Calculated properties

Within MACE-MPA-0 (machine-learned potential), PuNaCO₅ (P6₃/mmc) is found to have an average volume per atom of 14.3 Å3/atom. Within r2SCAN+D3(BJ), C₂HCl₅ (Pnma) (+1.6% uniaxial strain along [001]) is found to have a theoretical energy gap of 4.87 eV. Sc₂YGe₄ (Immm) was studied in OFR2 (remark: doubtful: it includes the strain energy of another functional's geometry), where its heat of formation equals -0.73 eV per atom. Within r²SCAN, Pd₂PtFeMn₂ (P4mm) (remark: not the ground state) is found to have an average volume per atom of 14.6 Å3/atom.